Computed values

Compound; Space group; experimental value; Method; Formation energy from the elements [eV per atom]
orthorhombic Sc2Te3; Fddd, #70; -; r²SCAN; -1.44
Na2CdSe2; Ibam; -; r2SCAN+rVV10; -1.04
orthorhombic SnScNaO4; Pmc21, #26; -; LDA; -2.67
trigonal AlGa2Ge3As3O18; P321, #150; -; r2SCAN+rVV10; -1.78
Ti2La2O7 pyrochlore; -; -; r²SCAN; -3.58
Ga4Al5Sb9; P3m1; -; r2SCAN+rVV10; -0.22
BiSc2SbO6; R3; -; r²SCAN; -2.54
orthorhombic NiMg5Bi2O9; Aem2, #39; -; PBE0; -2.12
rhombohedral Ta4Ni3Ba8O24; R-3m, #166; -; r2SCAN+U; -2.80
monoclinic Zn12As7Te2; C2/m, #12; -; r²SCAN; -0.22
tetragonal InBe2LiTe4; I-4, #82; -; r2SCAN+rVV10; -0.58
orthorhombic Be4CdPoTe4; Imm2, #44; -; r2SCAN+rVV10; -0.38
tetragonal Pd3Ni; P4/nmm, #129; -; r²SCAN; 0.00
monoclinic Ag2Te3O8; P21/c, #14; -; r²SCAN; -0.80
Ba12BiV7O30(O2); Cm; -; r²SCAN; -2.96
triclinic Nb2Se3S3; P-1, #2; -; r²SCAN; -0.80
Ca3Mg2RuO3; P4/mmm; -; r2SCAN+rVV10; -2.12
triclinic HfCa4N4; P-1, #2; -; r²SCAN; -1.35
orthorhombic La2Te2S; Cmc21, #36; -; r2SCANh; -2.15
Zr2Sb2O7; C2/c; -; r²SCAN; -2.60
β-GaS; -; formation enthalpy -46.4 kcal/mol (298 K, combustion calorimetry); r²SCAN; -0.78
hexagonal Bi3Zr2Lu3; P63/mcm, #193; -; r2SCAN+rVV10; -0.66
tetragonal InHg2NaTe4; I-42m, #121; -; r2SCAN+rVV10; -0.42
tetragonal Tb2Ge2O7; P41212, #92; -; r²SCAN; -2.85